First-principles data

formula; space group; functional; result
Au2SiTe3; Imm2; r²SCAN+rVV10; "interband contribution to ε2 at 3 eV 12; interband contribution to ε2 at 5 eV 7.2"
Zr2TiPt4Sb4; I-42m; r²SCAN shifted to the HSE06 gap; "no(589 nm) 5.55; refractive index at 589 nm for light polarized along c 5.25"
Ti3SBr6Cl; P3m1; HSE06; calculated VBM–CBM gap 2.3 eV
Sr2PtAuGa4; Amm2; r2SCAN; "volume-normalized absorption cross section of a small nanosphere in water (400–700 nm) 21 μm²/μm³; volume-normalized absorption cross section of a small nanosphere in water (700–1350 nm) 5.8 μm²/μm³"